Crystal & Space group & Case & Functional & Result \\
\hline
In3GaTeS3 & Pm & +0.5% biaxial strain in the (001) plane & r2SCAN & static dielectric constant κ 15.8 \\
Sn2AgPd2 & P-3m1 & - & AM05 & V/N 19.2 Å³/atom \\